| crystal | space group | method | result |
|---|---|---|---|
| tetragonal CoHf10Sb5 | #97 | r2SCAN meta-GGA | mean formation energy of a set of vacancies 1.60 eV |
| PrAgSe2 | P21/c | r2SCAN meta-GGA | E_f -1.43 eV per atom |
| monoclinic LiHg30CmSe8S24 | #8 | r²SCAN+rVV10 | E_f -0.30 eV per atom |
| MgAl2Te2S2 | R-3m | G0W0 with spin-orbit coupling | calculated band gap E_g 3.48 eV |